{"compound": "Mg2ZnCdSe4", "space_group": "Cm", "system": "+1% biaxial strain in the (010) plane", "method": "r2SCAN", "static dielectric constant ε0": 8}
{"compound": "orthorhombic CsCdZn₃As₃", "space_group": "Pmm2", "method": "LDA", "remark": "doubtful: it includes the strain energy of another functional's geometry", "E_f [eV/atom]": -0.2}
{"compound": "monoclinic ordered Mg₀.₇₅Zn₀.₂₅Cl₂", "space_group": "C2", "method": "HSE06", "theoretical bandgap [eV]": 6.5}
{"compound": "monoclinic ordered In₀.₂₅Ga₀.₂₅Al₀.₅Sb₀.₅As₀.₅", "space_group": "Cm", "system": "+3.6% uniaxial strain along [010], other dimensions held", "method": "PET-MAD-S 1.6 (machine-learned potential)", "E(ε) − E(0) [meV atom⁻¹]": 10.06, "uniaxial stress σ (positive in tension) [GPa]": 3.244}
{"compound": "tetragonal ordered HgS₀.₅Te₀.₅", "space_group": "I4̄2d", "method": "r2SCAN", "density ρ [g/cc]": 7.627, "average nearest-neighbor distance [Å]": 2.652, "lattice parameter along the a axis [Å]": 6.256, "unit-cell parameter c [Å]": 12.48, "mean Hg-site bond distance (CN = 4) [Å]": 2.712}
{"compound": "trigonal SrSbBiO₆", "space_group": "P312", "system": "+3% uniaxial strain along [11-20], other dimensions held", "method": "HSE06", "theoretical direct band gap [eV]": 3.159}
{"compound": "tetragonal RbLiWO₄", "space_group": "I4̄", "method": "r²SCAN+D3(BJ)-ATM", "static dielectric constant ε0": 5}
{"compound": "rhombohedral In₂Al₅As₄P₃", "space_group": "R3m", "system": "+0.5% biaxial strain in the (0001) plane", "method": "PBEsol", "remark": "without LO-TO splitting", "highest Γ-point phonon frequency [cm^-1]": 439}